[LDA] wurtzite Al0.75Sc0.25N with Si on 6.25% of the cation sites and compensating vacancies on 2.08% of the cation sites, (0001) film at -2% biaxial strain, one quasi-random Al32Sc12Si3N48 cell (remark: the same calculation in r2SCAN+rVV10 missed its lab check): ε_∞ perpendicular to c = 5.14, electronic dielectric constant along [0001] = 5.41
[r²SCAN ΔSCF on r²SCAN+rVV10 geometries] hydroxylated monoclinic ZrO2(-111), with 4.5 bridging OH per nm², surface O atom (bonded to 3 Zr, and to Zr of the adsorbate; 0.8 Å below the adsorbate-free surface's top heavy atom) beside the adsorbed product of the step O-H* + ZrCp(NMe2)3 → O-Zr(C5H5)(NMe2)2* + HNMe2, coverage 0.75 per nm² (remark: its lab check passed, but had no case like this; the product may have lower forms): E_B(O 1s) (adsorbate-free surface E_vac = 0, calibrated to one experimental line) = 534.59 eV, O 1s CLS relative to the substrate component = -0.07 eV, initial-state term of ΔE_B(O 1s) relative to the substrate line = 0.02 eV, O 1s final-state shift vs. the substrate line = -0.09 eV
[HSE06-D3(BJ)//r²SCAN+rVV10] amorphous SiO2 with 4.1 OH per nm², reaction O-H* + Ru(tmm)(CO)3 → O-Ru(CO)3(tmm·H)* (Ru(tmm)(CO)3 = tricarbonyl(trimethylenemethane)ruthenium) at a full inhibitor layer of methanesulfonic acid (bound by MeSO3H + OH* → CH3SO3* + H2O; 3.4 per nm²), less one molecule per cell,, 1.45 nm² cell (remark: not checked against measurements; from a constrained structure, not a true saddle; one patch of a glass that a learned potential made; the slab has a lower form): transition-state energy relative to the separated reactants = 0.73 eV, E_a from the adsorbed state = 1.61 eV, ΔE_TS, inhibited minus uninhibited surface, each at its best site = 0.61 eV
[r²SCAN-D4/SMD//B3LYP-D4 with no outer waters] reaction [Hf(HO2)(OH)3(H2O)2] + H2O2 ⇌ [Hf(HO2)2(OH)2(H2O)2] + H2O in aqueous solution, ligand, in any protonation state: peroxide (remark: not checked against measurements, and ωB97M-V/SMD's mean absolute error on binding constants is 8.1 log units): log K at 25 °C = 0.1
[B2GP-PLYP-D3(BJ)//ωB97X-D3(BJ)] I⁻ production by DEA to gas-phase GaFI2 with GaFI as the neutral fragment (remark: not checked against measurements): 0 K thermochemical threshold energy = -0.05 eV
[r²SCAN+rVV10] amorphous InGaZnO4 with 6.9 OH/nm², reaction O-H* + O-BCl2* → (O)2BCl* + HCl (later ligand exchange; following O-H* + BCl3 → O-BCl2* + HCl; the grafted B is bonded to one O and one OH of the surface), 1.16 nm² cell (remark: this method missed its lab check on barriers; a higher saddle may lie on the way; no saddle was found; one patch of a glass that a learned potential made): barrier height with respect to the start of the path = 1.51 eV
[HSE06 (partly with r²SCAN force constants) + T-matrix and Boltzmann transport] zincblende Ge0.5Si0.5 in F-43m, phosphorus replacing germanium, ordered model, charge +1, no free-carrier scattering, 1e20 defects/cm³, 300 K, relaxation-time approximation (remark: the same calculation in r2SCAN missed its lab check on dopants that give free carriers; the real, disordered material conducts heat much less well): frequency below which phonons carry 50% of the heat = 1.9 THz, phonon mean free path at 50% cumulative thermal conductivity = 990 nm
[HISS] Si dangling bond (back-bonded to two Ge and one Si) near the HfO2/SiO2/Si0.75Ge0.25(001) interface with Si0.75Ge0.25 strained to Si, 0.6 Å into the Si0.75Ge0.25 from interface 4, the lower (001) face of Si0.75Ge0.25 against SiO2, total charge 0, reaction: Si-H + NH3 → Si-NH2 + H2 (remark: one path at one site in one model; the bonds that change differ from those named; an end point may not be fully relaxed; more than one step, with one saddle converged; the path dips below its end; not checked against measurements): E_a,rev = 1.22 eV
[harmonic transition-state theory on RPBE//rev-vdW-DF2] elementary step N2* → 2N* on the Ru(10-15) surface: log10 k_fwd (s⁻¹) at 200 °C = 7.4, log10 k_fwd (s⁻¹) at 300 °C = 8.4, log10 k_fwd (s⁻¹) at 400 °C = 9.1, log10 of the reverse reaction rate per site in s⁻¹ at unit coverages and 300 °C = -3.2, log10 of the reactive sticking coefficient at 300 °C = -7.5
[ωB97M-V//r²SCAN+rVV10] aminated monoclinic HfO2 (001), bearing 3.8 bridging NH2 per nm² and 3.8 bridging OH per nm², etch step *Hf + *NH2 + HCl(g) + H2O(g) → *Hf-Cl + H2O(g) + NH3(g) (HCl turning NH2 into NH3, with H2O as the proton's relay), 1.06 nm² cell (remark: not checked against measurements; the surface is metastable, as it has a lower form): joint adsorption energy of both molecules prior to reaction, with negative values for bound states = -1.14 eV, ΔE_rxn (separated reactants → separated products) = -0.18 eV, overall reaction energy at the most favorable site found, separated reactants to separated products = -0.57 eV, reaction energy with products still adsorbed, relative to the separated reactants = -1.82 eV
[LDA] wurtzite AlN with Be on 12.5% of the cation sites and Si on 12.5% of the cation sites, stress-free, one quasi-random Al36Be6Si6N48 cell, lowest unconstrained path found for polarization reversal in 48 formula units (remark: not checked against measurements): polarisation switching barrier = 79.4 meV per formula unit
[ωB97X-D3(BJ)] gaseous RhCl(CO)2, name: dicarbonylchlororhodium: Rh Hirshfeld charge = 0.30 e, Cl Hirshfeld charge = -0.32 e, minimum Hirshfeld charge on a single CO ligand = -0.01 e, maximum Hirshfeld partial charge among the CO ligands = 0.03 e
[GGA-PBEsol] hexagonal La2O3 in P-3m1, interstitial Hf, in the lowest form on its migration path (remark: not checked against measurements): ΔV_rel (q = +4, E_F = E_V) = 38.7 Å³, V_rel (q = +4, E_F = CBM) = 40.0 Å³
[rev-vdW-DF2//r²SCAN+rVV10] Co(0001) (clean surface), reaction Ru(EtCp)2 → Ru(EtCp)* + EtCp* (Ru(EtCp)2 = bis(ethylcyclopentadienyl)ruthenium), 0.84 nm² cell (remark: r2SCAN+rVV10 missed its lab check on barriers; a higher saddle may lie on the way; crowded by its periodic images): transition-state energy relative to the separated reactants = -0.39 eV
[transition-state theory on r²SCAN+rVV10] bare Cu(111), reaction Hf(NMe2)4 → C8H23HfN4* + H* (by C-H scission; Hf(NMe2)4 = tetrakis(dimethylamido)hafnium) at a full inhibitor layer of methanethiol (bound by MeSH → CH3S* + ½ H2; 6.1 per nm²), 1.48 nm² cell, gas at 10 Pa (remark: not checked against measurements; an unconfirmed saddle; assumes that the H is carried off; other bonds change too; the inhibitors move aside, over an unknown barrier; with estimated vibrations): lg(r_net / s⁻¹) per site, competing pathways excluded, T = 150 °C = -21.2, lg(r_net / s⁻¹) per site, competing pathways excluded, T = 250 °C = -18.2, lg(r_net / s⁻¹) per site, competing pathways excluded, T = 350 °C = -16.1
[optB88-vdW//rev-vdW-DF2] reaction TiCpCl3(g) + 3/2 [AlCl3]2(g) + 9/2 H2(g) → TiAl(s) + AlCp(g) + AlCl3(g) + 9 HCl(g) (remark: this method missed its lab check, putting depositions too far uphill): reaction energy (electronic) = 13.37 eV, Gibbs free energy change at 200 °C for gaseous reactants and products each at 1 bar = 10.35 eV, Gibbs free energy change at 300 °C for gaseous reactants and products each at 1 bar = 9.75 eV, Gibbs free energy change at 400 °C for gaseous reactants and products each at 1 bar = 9.16 eV